First-principles data

| Compound | Symmetry | Functional | Mean atoms-in-molecules (AIM) charge on La [e] | Mean atoms-in-molecules (AIM) charge on Ge [e] | Mean atoms-in-molecules (AIM) charge on As [e] | Mean atoms-in-molecules (AIM) charge on Se [e] |
|---|---|---|---|---|---|---|
| La$_{8}$GeAs$_{3}$Se$_{4}$ | R$\bar{3}$m, no. 166 | r²SCAN+rVV10 | 1.61 | -1.89 | -1.77 | -1.43 |